First-principles data

- Fm-3m Cu(111) on R-3m Ca2AsI(0001): r2SCAN+rVV10 (remark: this method failed a lab check: work of separation) work of separation 0.392 J/m²
- P42/mmc PtS(112) on R-3 MgTiO3(01-12): r2SCAN+rVV10 work of separation 0.815 J/m², shortest distance across 2.10 Å, interface dipole 1.56 eV
- hexagonal NbN(10-10)/rhombohedral CaCN<sub>2</sub>(01-12) stack, lattice match 2: r2SCAN+rVV10 (remark: this method failed a lab check: work of separation) work of separation 0.798 J/m²
- wurtz-stannite Cu<sub>2</sub>MgSiS<sub>4</sub>(010)/cubic GaSb(110) stack: r2SCAN+rVV10 work of separation 0.561 J/m², shortest distance across 2.56 Å, interface dipole 0.132 eV
- Sn(100)/S-ended Ti<sub>2</sub>SC(0001) (211 MAX structure) stack: r2SCAN+rVV10 work of separation 1.05 J/m², work of adhesion (at most twice the metal's surface energy) 1.05 J/m², contact angle 39.1 degrees, spacing 2.64 Å
- Pnma SnS(100) on Fd-3m Ge(111): r2SCAN+rVV10 work of separation 0.731 J/m², shortest distance across 2.34 Å, interface dipole -1.10 eV
- hexagonal NbN(10-10)/tetragonal Hf<sub>3</sub>Si<sub>2</sub>(100) stack: r2SCAN+rVV10 work of separation 2.42 J/m², shortest distance across 1.85 Å, contact potential 1.46 eV
- α-Al(100)/pyrite-type RuTe<sub>2</sub>(110) stack, lattice match 3: r2SCAN+rVV10 (remark: this method failed a lab check: work of separation) work of separation 1.84 J/m²
- cubic ZnSe(110)/hexagonal CuScO<sub>2</sub>(11-20) stack, lattice match 3: r2SCAN+rVV10 work of separation 0.790 J/m², shortest distance across 2.06 Å, interface dipole 1.51 eV
- Au(111)/Sr-ended SrHfO<sub>3</sub>(010) (orthorhombic perovskite structure) stack: r2SCAN+rVV10 (remark: this method failed a lab check: a work of adhesion's change between two substrates) work of separation 0.790 J/m², work of adhesion (at most twice the metal's surface energy) 0.795 J/m², contact angle 111 degrees
- tetragonal Si<sub>3</sub>Ge(210) [diamond structure (310)]/rhombohedral KNdS<sub>2</sub>(10-14) stack: r2SCAN+rVV10 work of separation 0.617 J/m², shortest distance across 2.20 Å, interface dipole 1.44 eV
- tetragonal Ba<sub>3</sub>SiO<sub>5</sub>(001)/orthorhombic Y<sub>3</sub>TaO<sub>7</sub>(010) stack, lattice match 2: r2SCAN+rVV10 work of separation 1.90 J/m², shortest distance across 2.24 Å, interface dipole -3.17 eV